Simulation summary

## slab model of the antipolar orthorhombic Pbca HfO₂ (100) surface (free-standing, 6 cation layers), reference cell for hkl: 10.0 × 5.2 × 5.0 Å, adsorbate loading per face: 1 HF per 26 Å²
HSE06 on r2SCAN+rVV10 geometries results
remark: not checked against measurements; sensitive to the arrangement of H; the k-mesh can miss a band edge
electron affinity (from the bulk band edge, mean of both faces): 3.13 eV